Simulation summary

With PBEsol, we obtain for tetragonal LiYO2 (I41/amd) a bulk elastic modulus of 106 GPa. Calculations on WV4C4 (I4/m, tetragonal) with PET-OMAD-S (machine-learned potential) yield a bulk elastic modulus of 260 GPa. With MACE-MPA-0 (machine-learned potential), we obtain for V5HfC3N3 (P3m1, trigonal) a bulk elastic modulus of 271 GPa. With PBEsol, we obtain for Pb2Zn2SeS3 (Pm, monoclinic) a bulk elastic modulus of 50 GPa. With PBEsol, we obtain for RuIr7 (Fm-3m) a bulk elastic modulus of 383 GPa. With PET-MAD-S 1.6+D3(BJ) (machine-learned potential), we obtain for InCd2LiTe2Se2 (Fmm2, orthorhombic) a bulk elastic modulus of 37 GPa. Calculations on Zr4CO3 (Pm-3m, cubic) with PBEsol yield a bulk elastic modulus of 235 GPa. With PBEsol, we obtain for LuSc3N4 (P-6m2) a bulk elastic modulus of 164 GPa. With PBEsol, we obtain for Ba2LiNTe (P4/mmm, tetragonal) a bulk elastic modulus of 44 GPa. With PBEsol, we obtain for Hg2Cd2SeTe3 (Pmm2, orthorhombic) a bulk elastic modulus of 44 GPa. With PBEsol, we obtain for Cu4AgNb (F-43m, cubic) a bulk elastic modulus of 176 GPa. Calculations on ZnPtAgTa (I-4m2, tetragonal) with PET-OMat-S (machine-learned potential) yield a bulk elastic modulus of 169 GPa. With PET-OMat-S (machine-learned potential), we obtain for Hg3Cd3Se5Te (P3m1, trigonal) a bulk elastic modulus of 41 GPa. With PBEsol, we obtain for Zr3HfO (Pm-3m, cubic) a bulk elastic modulus of 140 GPa. With PBEsol, we obtain for ZnLaAsO (R-3m, rhombohedral) a bulk elastic modulus of 92 GPa. With PET-MAD-S 1.6 (machine-learned potential), we obtain for Pb2CdMgP4 (I-4, tetragonal) a bulk elastic modulus of 56 GPa. With rVV10, we obtain for InGaBr6 (C2) a bulk elastic modulus of 18 GPa. With PBEsol, we obtain for Rb6Cl2IBr3 (C2, monoclinic) a bulk elastic modulus of 14 GPa. With PET-MAD-S 1.6+D3(BJ) (machine-learned potential), we obtain for CuBa2LiSb2 (P-6m2, hexagonal) a bulk elastic modulus of 40 GPa. Calculations on Lu2Ba3O7 (I4/mmm, tetragonal) with MACE-MPA-0 (machine-learned potential) yield a bulk elastic modulus of 86 GPa. With MACE-MPA-0 (machine-learned potential), we obtain for InNiRh2B (P4/mmm, tetragonal) a bulk elastic modulus of 174 GPa. Calculations on PbMn3 (Cmcm, orthorhombic) with SevenNet-0 (machine-learned potential) yield a bulk elastic modulus of 66 GPa. Calculations on ZnMgLi2As2 (P-4m2, tetragonal) with PET-OMat-S (machine-learned potential) yield a bulk elastic modulus of 52 GPa. With PET-OMat-S (machine-learned potential), we obtain for PdLaSi (I41md, tetragonal) a bulk elastic modulus of 85 GPa.